DFT results

gallium(III) nitride (GaN), Ga-site As, charge +1, spin 1/2, about C3v symmetry, nucleus: Ga with 4 N at 1.93 to 1.94 Å, 1.93 Å from the atom with the most spin, mean of 3 alike / HSE06 (remark: this charge is never the stable one) / C_Q(⁶⁹Ga): -5.50 MHz / asymmetry parameter of the electric-field-gradient (EFG) tensor: 0.70 / local spin population from Voronoi analysis: 0.001 electrons / spin-up minus spin-down s occupation in the atom's PAW sphere: -0.002 electrons / N_p↑ − N_p↓ in the atom's PAW sphere: -0.002 electrons / atomic d spin population ρ_d (PAW sphere): 0.002 electrons
indium gallium zinc oxide (InGaZnO4) (P2/m), pair made of Ga-site Al and interstitial F, Ga and Zn ordered in rows, charge 0, spin 1/2, about C1 symmetry, nucleus: Ga with 4 O at 1.83 to 1.87 Å, 1.83 Å from the atom with the most spin / r2SCAN on HSE06 geometries / C_Q(⁶⁹Ga): -15.2 MHz / local spin population from Voronoi analysis: -0.009 electrons
beta-gallia, pair made of Ga-site Ge and a vacancy on the Ga sublattice, charge 0, spin 1, on the Ga site with 4 O at a mean 1.84 Å and the Ga site with 4 O at a mean 1.84 Å, about C2h symmetry, nucleus: Ga with 6 O at 1.92 to 2.08 Å, 1.98 Å from the atom with the most spin, mean of 4 alike / PBEsol on HSE06 geometries / C_Q(⁶⁹Ga): 10.6 MHz / local spin population from Voronoi analysis: -0.006 electrons